DFT-PBEsol predicts that a TiGeO4(110) slab (C2/m) (10.5 Å thin film) has an IP of 7.54 eV.
DFT-PBEsol predicts that a BaOsFeO6(11-20) slab (P312) (7.6 Å thin film) has an IP of 5.20 eV.
DFT-HSE06 predicts that a (11-20) film of MgTi3O6 (about 8 Å thick (on the ordered crystal's own axes), with N for the outermost O) has an IP of 6.72 eV.
HSEsol gives a film, in (010) orientation, of Ag2AlF5 (thickness t ≈ 14 Å (ordered-cell indices)) an IP of 8.12 eV.
optB88-vdW gives the (111) surface of vacancy-ordered double perovskite Cs2TeCl6 (Fm-3m) (12.0 Å film) an IP of 6.29 eV.
vdW-DF3-opt2 gives an YSeO3F(001) slab (P21/c) (3.5 Å thin film) an IP of 7.61 eV.
DFT-HSE06 predicts that a Ba2MgBi2(100) slab (Cmc21) (7.5 Å thin film) has an IP of 3.59 eV.
DFT-r2SCAN predicts that a Bi5Sb7(010) slab (Cm) (13.2 Å thin film) (remark: doubtful: the cells may differ in a second way, such as a distortion that only some of them made, so their differences needn't come from the stated change) has an IP of 4.41 eV.
DFT-PBEsol predicts that a B2PSb(11-20) slab (R3m) (3.5 Å thin film) has an IP of 5.37 eV.
DFT (LDA) predicts that an AgHS(110) slab (Ama2) (10.8 Å thin film) has an IP of 5.43 eV.
DFT-PBEsol gives an ordered Sn0.5Ge0.5Se2(101) slab (P-42c) (5.0 Å thin film) an IP of 5.89 eV.
DFT-HSE06 predicts that the (101) surface of GdNbO4 (I41/a) (14.2 Å film) has an IP of 6.32 eV.